Computed values

Compound & Space group & Case & experiment & Method & Remark & Result \\
\hline
Ru2PtNi & P4mm & - & - & MACE-MPA-0 (machine-learned potential) & - & elastic constant C44 148.4 GPa; Poisson's ratio (Hill average) 0.267; longitudinal speed of sound in a polycrystal 5.366 km/s; transverse speed of sound in a polycrystal 3.026 km/s; elastic Debye temperature 418.8 K \\
monoclinic Ga$_{3}$Al$_{5}$Sb$_{2}$As$_{6}$ & Cm, No. 8 & - & - & PET-OMat-S+D3(BJ) (machine-learned potential) & - & energy of formation -0.28 eV/atom \\
MgZn5O6 & P3m1 & F substituting for O (site 2 of 6), 1 in 18 & - & PBE & - & theoretical gap between filled and empty levels 0.000 eV \\
orthorhombic Co$_{3}$NiB$_{2}$ & Cmmm, No. 65 & - & - & PBEsol & - & lattice constant a 4.168 Å; lattice constant b 6.963 Å; lattice constant c 6.947 Å \\
trigonal InGaAsSb & P3m1, No. 156 & Si atom occupying a Ga lattice site, site fraction 1/9 & - & PBEsol & - & lattice constant a 4.310 Å; lattice constant c 7.107 Å; mean distance from the doped site to its 4 nearest neighbours 2.531 Å; change in volume per atom 0.177 % \\
SrF2 & Pnma & (001) surface, 7.4 Å film & SrF2 (Fm-3m): ionisation energy = 10.96 eV (printed as work function, Fermi energy plus half the gap) & PBE0@PBE & - & ionization energy 9.72 eV \\
monoclinic Ga$_{2}$PAs & Pm, No. 6 & C atom occupying an As lattice site (site 1 of 3), site fraction 1/6 & - & LDA & - & lattice constant a 6.604 Å; lattice constant b 3.820 Å; lattice constant c 9.412 Å; mean distance from the doped site to its 4 nearest neighbours 2.020 Å; change in volume per atom -4.965 % \\
tetragonal LiSbTe$_{2}$ & P-42$_{1}$m, No. 113 & (100) facet, 7.3 Å thick film & - & PBEsol & - & ionization energy 5.07 eV \\
nickel monosilicide & - & (001) slab, roughly 11 Å in thickness, outermost Ni sites occupied by Ti & - & PBEsol & - & work function 3.99 eV \\
Cd2SSe & P4/mmm & (110) surface, 5.5 Å film & - & revPBE & - & theoretical band gap 0.80 eV \\
tetragonal SnSi$_{2}$ & I4/mmm, No. 139 & neutral antisite Sn on the Si sublattice, 27 atoms per supercell & - & PBEsol & doubtful & density of states within about 0.4 eV of the Fermi level 0.433 states/eV per atom \\
zinc aluminate spinel & - & neutral antisite Al on the Zn sublattice, 28-atom cell, μ$_{i}$ = μ$_{i}$(pure element) & - & r²SCAN & - & defect formation energy 0.09 eV \\
tetragonal TiVO$_{4}$ & I-4m2, No. 119 & - & - & PBE & - & volume 11.3 Å³/atom \\
trigonal HfTaZrN$_{3}$ & P3m1, No. 156 & O atom occupying a N lattice site (next to 3 Hf and 3 Zr), x_O = 3.7% & - & PBEsol & - & lattice constant a 3.162 Å; lattice constant c 7.742 Å; mean distance from the doped site to its 6 nearest neighbours 2.327 Å; change in volume per atom 0.045 % \\
rhombohedral In$_{3}$GaO$_{6}$ & R3, No. 146 & neutral In-site vacancy (site 3 of 3), 40-atom cell, μ$_{i}$ = μ$_{i}$(pure element) & - & LDA & doubtful: it includes the strain energy of another functional's geometry & defect formation energy 9.17 eV \\
orthorhombic ScZrGa$_{2}$Ge$_{2}$ & Amm2, No. 38 & neutral antisite Sc on the Ge sublattice (next to 4 Ga, 2 Ge, 4 Sc and 2 Zr), 36 atoms per supercell & - & PBEsol & - & density of states within about 0.4 eV of the Fermi level 0.470 states/eV per atom \\